{"formula": "non-crystalline InGaZnO4", "case": "Ga atom (bonded to 5 O; 3.89 Å from the defect) at an O vacancy holding one H (charge -1; as H on metal; the missing O was bonded to 2 In and 1 Ga; nearest metals In at 1.9 Å, In at 2.5 Å, Ga at 3.1 Å, Ga at 3.7 Å and Ga at 3.8 Å)", "xc": "HSE06 on r2SCAN geometries", "remark": "such values missed their lab check; a learned potential made the glass; it may ionize in a larger cell; metals trap two of the electrons, and in HSE06 such forms are almost never as stable as charge +1", "C_Q(⁷¹Ga) [MHz]": 18.6}